With RPBE, we obtain for the $\mathrm{Nb_{Ti}}$ defect in rock-salt titanium(IV) carbide (remark: not checked against measurements) a V$_{rel}$ of 2.3 Å^3, a dE_f/dε for biaxial strain in the (001) plane, tension positive of -52 meV/% and a strain derivative of the defect formation energy under uniaxial tension along [100] of -21 meV/%.
With DFT (PBEsol), we obtain for interstitial Mg in zinc-blende ZnS (space group F-43m) (in the lowest form on its migration path) (remark: a rival form or path lies close; not checked against measurements) a relaxation volume in charge state +2 with the Fermi level at the valence band maximum of 25.9 Å^3 and a defect relaxation volume in charge state +2 at E$_F$ = E$_{CBM}$ of 43.4 Å^3.
Calculations on the $\mathrm{B_{i}}$ defect in wurtzite beryllium monoxide (most stable configuration on the diffusion path) with DFT (PBEsol) (remark: depends on the cell's size; not checked against measurements) yield a relaxation volume in charge state +3 with the Fermi level at the valence band maximum of 6.3 Å^3 and a defect relaxation volume in charge state +3 at E$_F$ = E$_{CBM}$ of 29.4 Å^3.
With r2SCAN meta-GGA, we obtain for migration of the Cl interstitial in cubic hafnium(III) nitride (space group Fm$\bar{3}$m, #225) (in its equilibrium configuration Cl kicks out a host N and occupies its site, at the rate-limiting transition state for 3D diffusion, Cl coordinated by 4 N and 4 Hf, host N displaced off-lattice) (remark: rough, from a coarse k-mesh) a V$_{rel}$ of 26.9 Å^3.